At the harmonic transition-state theory on rev-vdW-DF2 level, the surface reaction CH3NC(CH3)NC_ads → CH2NC(CH3)NC_ads + H_ads on single-crystal Ru(10-15) (remark: this method missed its lab check on barriers) shows a log10 of the forward rate constant in s⁻¹ at 200 °C of 9.6, a log10 of the forward rate constant in s⁻¹ at 300 °C of 10.1, a log10 of the forward rate constant in s⁻¹ at 400 °C of 10.4 and a log10 kb (s⁻¹ per site, unit coverages) at 300 °C of 5.7.

At the harmonic transition-state theory on optB88-vdW//rev-vdW-DF2 level, the reaction CCHCHCO* → CCHCHC* + O* on Rh(111) precovered with 6.0 O per nm² (1.01 nm² cell) (remark: the same calculation in rev-vdW-DF2 missed its lab check on clean surfaces' barriers; the layer rearranges into a higher form than its reference, and a lower one may exist) shows a log10 of the forward rate constant in s⁻¹ at 200 °C of -10.7, a log10 of the forward rate constant in s⁻¹ at 300 °C of -6.7, a log10 of the forward rate constant in s⁻¹ at 400 °C of -3.8 and a log10 kb (s⁻¹ per site, unit coverages) at 300 °C of -0.6.

According to harmonic transition-state theory on r2SCAN+rVV10//rev-vdW-DF2, the surface reaction AlHI_ads → AlI_ads + H_ads on single-crystal Mo(110) (remark: the same calculation in rev-vdW-DF2 missed its lab check on barriers; an adsorbate has partly split) has a log10 of the forward rate constant in s⁻¹ at 200 °C of 12.9, a log10 of the forward rate constant in s⁻¹ at 300 °C of 12.9 and a log10 of the forward rate constant in s⁻¹ at 400 °C of 12.9.

According to harmonic transition-state theory on optB88-vdW//rev-vdW-DF2, CH3* dissociation to CH2* and H* on the Ir(111) surface at a precoverage of 7.8 CH3 nm⁻² (supercell area of 1.03 nm²) (remark: the same calculation in rev-vdW-DF2 missed its lab check on clean surfaces' barriers) has a log10 of the forward rate constant in s⁻¹ at 200 °C of 10.4, a log10 of the forward rate constant in s⁻¹ at 300 °C of 10.9 and a log10 of the forward rate constant in s⁻¹ at 400 °C of 11.3.

At the harmonic transition-state theory on rev-vdW-DF2 level, dissociation of adsorbed CH3CHCHC into CH2CHCHC* and H* on Si-terminated Mo3Si(110) (remark: this method missed its lab check on barriers) shows a log10 of the forward rate constant in s⁻¹ at 200 °C of 2.0, a log10 of the forward rate constant in s⁻¹ at 300 °C of 3.8, a log10 of the forward rate constant in s⁻¹ at 400 °C of 5.1 and a log10 kb (s⁻¹ per site, unit coverages) at 300 °C of 7.6.

According to harmonic transition-state theory on rev-vdW-DF2, dissociation of adsorbed TiBr3 into TiBr2* and Br* on Al-terminated Al3Ti(110) (remark: this method missed its lab check on barriers; the program warned about an electronic state; no saddle was found on the path) has a log10 of the forward rate constant in s⁻¹ at 200 °C of 10.5, a log10 of the forward rate constant in s⁻¹ at 300 °C of 11.1 and a log10 of the forward rate constant in s⁻¹ at 400 °C of 11.5.

At the harmonic transition-state theory on r2SCAN+rVV10//rev-vdW-DF2 level, the dissociation of adsorbed CH2CC into adsorbed CHCC and H on the Al/Rh-terminated RhAl(110) surface (remark: the same calculation in rev-vdW-DF2 missed its lab check on barriers) shows a log10 of the forward rate constant in s⁻¹ at 200 °C of 2.1, a log10 of the forward rate constant in s⁻¹ at 300 °C of 4.0, a log10 of the forward rate constant in s⁻¹ at 400 °C of 5.4 and a log10 kb (s⁻¹ per site, unit coverages) at 300 °C of 6.0.

According to harmonic transition-state theory on RPBE//rev-vdW-DF2, dissociation of adsorbed SiBrCl2 into SiCl2* and Br* on Si-terminated Mo5Si3(110) has a log10 of the forward rate constant in s⁻¹ at 200 °C of 11.7, a log10 of the forward rate constant in s⁻¹ at 300 °C of 11.9, a log10 of the forward rate constant in s⁻¹ at 400 °C of 12.0 and a log10 kb (s⁻¹ per site, unit coverages) at 300 °C of 3.0.

According to harmonic transition-state theory on rev-vdW-DF2, Ta(NH2)I(ads) → Ta(NH)I(ads) + H(ads) on ε-TaN(10-11) (N termination) (remark: this method missed its lab check on barriers) has a log10 of the forward rate constant in s⁻¹ at 200 °C of 5.6, a log10 of the forward rate constant in s⁻¹ at 300 °C of 6.9, a log10 of the forward rate constant in s⁻¹ at 400 °C of 7.8 and a log10 kb (s⁻¹ per site, unit coverages) at 300 °C of -2.6.

At the harmonic transition-state theory on optB88-vdW//rev-vdW-DF2 level, the elementary step AlH3Cl(ads) + Cu(ads) → AlH2Cl(ads) + CuH(ads) on θ-CuAl2(001) with Al termination (remark: the same calculation in rev-vdW-DF2 missed its lab check on barriers; the surface itself rearranges; the saddle has no imaginary mode on a rigid slab) shows a log10 of the forward rate constant in s⁻¹ at 200 °C, per site at unit coverages of 10.1, a log10 of the forward rate constant in s⁻¹ at 300 °C, per site at unit coverages of 10.6 and a log10 of the forward rate constant in s⁻¹ at 400 °C, per site at unit coverages of 10.9.

At the harmonic transition-state theory on rev-vdW-DF2 level, the reaction TiCl3* → TiCl2* + Cl* on Si-terminated C54-TiSi2(111) (remark: this method missed its lab check on barriers; the saddle has no imaginary mode on a rigid slab; an earlier saddle may be higher; the saddle is mainly another motion than the bond's breaking) shows a log10 of the forward rate constant in s⁻¹ at 200 °C of 9.7, a log10 of the forward rate constant in s⁻¹ at 300 °C of 10.2, a log10 of the forward rate constant in s⁻¹ at 400 °C of 10.5 and a log10 kb (s⁻¹ per site, unit coverages) at 300 °C of 10.6.

According to harmonic transition-state theory on optB88-vdW//rev-vdW-DF2, decomposition of adsorbed Al(C2H5)3 to adsorbed Al(C2H5)2 and adsorbed C2H5 on Al/Ni-terminated NiAl(110) (remark: the same calculation in rev-vdW-DF2 missed its lab check on barriers) has a log10 of the forward rate constant in s⁻¹ at 200 °C of 10.5, a log10 of the forward rate constant in s⁻¹ at 300 °C of 11.0, a log10 of the forward rate constant in s⁻¹ at 400 °C of 11.3, a log10 kb (s⁻¹ per site, unit coverages) at 300 °C of 8.5 and a log10 of the reactive sticking coefficient at 300 °C of 0.0.

At the harmonic transition-state theory on optB88-vdW//rev-vdW-DF2 level, dissociation of adsorbed SiBr2Cl into SiBrCl* and Br* on Si-terminated NbSi2(10-12) (remark: the same calculation in rev-vdW-DF2 missed its lab check on barriers) shows a log10 of the forward rate constant in s⁻¹ at 200 °C of 11.0, a log10 of the forward rate constant in s⁻¹ at 300 °C of 11.3, a log10 of the forward rate constant in s⁻¹ at 400 °C of 11.5 and a log10 kb (s⁻¹ per site, unit coverages) at 300 °C of 8.1.

According to harmonic transition-state theory on RPBE//rev-vdW-DF2, the reaction AlH3Br* + TiBr3* → TiHBr3* + AlH2Br* on Al-terminated γ-TiAl(110) (remark: a bond is so stretched that an adsorbate may be little more than its pieces; may include the slab's own magnetism; further bonds break past the saddle) has a log10 of the forward rate constant in s⁻¹ at 200 °C, per site at unit coverages of 10.1, a log10 of the forward rate constant in s⁻¹ at 300 °C, per site at unit coverages of 10.6 and a log10 of the forward rate constant in s⁻¹ at 400 °C, per site at unit coverages of 10.9.

At the harmonic transition-state theory on RPBE//rev-vdW-DF2 level, the dissociation of adsorbed Al(C2H5)(CH3) into adsorbed Al(C2H5) and CH3 on the Al-terminated Al3Ta(110) surface (remark: the saddle has no imaginary mode on a rigid slab) shows a log10 of the forward rate constant in s⁻¹ at 200 °C of 8.5, a log10 of the forward rate constant in s⁻¹ at 300 °C of 9.1, a log10 of the forward rate constant in s⁻¹ at 400 °C of 9.5 and a log10 kb (s⁻¹ per site, unit coverages) at 300 °C of 10.0.

According to harmonic transition-state theory on r2SCAN+rVV10//rev-vdW-DF2, CH2CHCHCH* → CHCHCHCH* + H* on the Si-terminated tetragonal MoSi2(112) surface (remark: the same calculation in rev-vdW-DF2 missed its lab check on barriers; the surface itself rearranges) has a log10 of the forward rate constant in s⁻¹ at 200 °C of -2.0, a log10 of the forward rate constant in s⁻¹ at 300 °C of 0.6, a log10 of the forward rate constant in s⁻¹ at 400 °C of 2.4 and a log10 kb (s⁻¹ per site, unit coverages) at 300 °C of 2.3.

At the harmonic transition-state theory on optB88-vdW//rev-vdW-DF2 level, the surface reaction HCOOH_ads → CHOH_ads + O_ads on single-crystal Ni(111) (remark: the same calculation in rev-vdW-DF2 missed its lab check on barriers) shows a log10 of the forward rate constant in s⁻¹ at 200 °C of 0.6, a log10 of the forward rate constant in s⁻¹ at 300 °C of 2.5, a log10 of the forward rate constant in s⁻¹ at 400 °C of 3.9, a log10 kb (s⁻¹ per site, unit coverages) at 300 °C of 4.2 and a log10 of the reactive sticking coefficient at 300 °C of -7.8.

According to harmonic transition-state theory on optB88-vdW//rev-vdW-DF2, the reaction Hacac* → acac* + H* on Al/Co-terminated CoAl(110) (Hacac: acetylacetone (enol), acac: acetylacetonate) (remark: the same calculation in rev-vdW-DF2 missed its lab check on barriers) has a log10 of the forward rate constant in s⁻¹ at 200 °C of 11.9, a log10 of the forward rate constant in s⁻¹ at 300 °C of 12.1, a log10 of the forward rate constant in s⁻¹ at 400 °C of 12.3, a log10 kb (s⁻¹ per site, unit coverages) at 300 °C of 2.0 and a log10 of the reactive sticking coefficient at 300 °C of 0.0.

According to harmonic transition-state theory on rev-vdW-DF2, the reaction MoH(Cp)* → MoH* + (Cp)* on Mo/N-terminated β-Mo2N(001) (remark: this method missed its lab check on barriers; only an estimate, as no saddle converged) has a log10 of the forward rate constant in s⁻¹ at 200 °C of -3.1, a log10 of the forward rate constant in s⁻¹ at 300 °C of -0.3, a log10 of the forward rate constant in s⁻¹ at 400 °C of 1.6 and a log10 kb (s⁻¹ per site, unit coverages) at 300 °C of 7.4.

According to harmonic transition-state theory on r2SCAN+rVV10//rev-vdW-DF2, the surface reaction CH3CCH_ads → CH2CCH_ads + H_ads on single-crystal W(110) (remark: the same calculation in rev-vdW-DF2 missed its lab check on barriers) has a log10 of the forward rate constant in s⁻¹ at 200 °C of 6.8, a log10 of the forward rate constant in s⁻¹ at 300 °C of 7.8, a log10 of the forward rate constant in s⁻¹ at 400 °C of 8.6, a log10 kb (s⁻¹ per site, unit coverages) at 300 °C of 7.3 and a log10 of the reactive sticking coefficient at 300 °C of 0.0.

At the harmonic transition-state theory on optB88-vdW//rev-vdW-DF2 level, Al–amidinate cleavage in adsorbed [MeC(NMe)2]AlI yielding surface-bound AlI and MeC(NMe)2 fragments on Al/Ir-terminated IrAl(110) (Me-amd: N,N'-dimethylacetamidinate) (remark: the same calculation in rev-vdW-DF2 missed its lab check on barriers; DFT didn't follow the whole path) shows a log10 of the forward rate constant in s⁻¹ at 200 °C of 5.5, a log10 of the forward rate constant in s⁻¹ at 300 °C of 6.5, a log10 of the forward rate constant in s⁻¹ at 400 °C of 7.2 and a log10 kb (s⁻¹ per site, unit coverages) at 300 °C of 13.1.

At the harmonic transition-state theory on optB88-vdW//rev-vdW-DF2 level, the dissociation of adsorbed CH3CH into adsorbed CH3 and CH on the Si-terminated TaSi2(10-12) surface (remark: the same calculation in rev-vdW-DF2 missed its lab check on barriers) shows a log10 of the forward rate constant in s⁻¹ at 200 °C of -4.2, a log10 of the forward rate constant in s⁻¹ at 300 °C of -1.1, a log10 of the forward rate constant in s⁻¹ at 400 °C of 1.1 and a log10 kb (s⁻¹ per site, unit coverages) at 300 °C of -5.2.